Computed values

| Formula | System | Method | Remark | Mean bond distance around Ge [Å] | Effective coordination number of Ge |
|---|---|---|---|---|---|
| α-PbO2-type GeO2 | stress-free, space group Pbcn | r²SCAN+rVV10 | not checked against measurements; the α-PbO2-type cell's phonons weren't tested | 1.890 | 6 |